Computed values

reaction Ru(EtCp)* + H* → Ru* + EtCpH* on Ru(10-15), EtCpH: 1-ethylcyclopentadiene | harmonic transition-state theory on optB88-vdW//rev-vdW-DF2 (remark: the same calculation in rev-vdW-DF2 missed its lab check on barriers; the saddle is only one stage's, and another may be higher; DFT didn't follow the whole path) | log10 of the forward rate constant in site⁻¹ s⁻¹ at 200 °C and unit coverages: -4.5 | log10 of the forward rate constant in site⁻¹ s⁻¹ at 300 °C and unit coverages: -1.3 | log10 of the forward rate constant in site⁻¹ s⁻¹ at 400 °C and unit coverages: 1.0 | log10(k_rev/s⁻¹) at 300 °C, per site at unit coverages: 5.9
the reaction SiH2Br* → SiH2* + Br* on Mo(321) | harmonic transition-state theory on r²SCAN+rVV10//rev-vdW-DF2 (remark: the same calculation in rev-vdW-DF2 missed its lab check on barriers) | decadic logarithm of the forward rate coefficient in s⁻¹ at 200 °C: 11.1 | decadic logarithm of the forward rate coefficient in s⁻¹ at 300 °C: 11.4 | decadic logarithm of the forward rate coefficient in s⁻¹ at 400 °C: 11.5 | log10(k_rev/s⁻¹) at 300 °C, per site at unit coverages: -2.3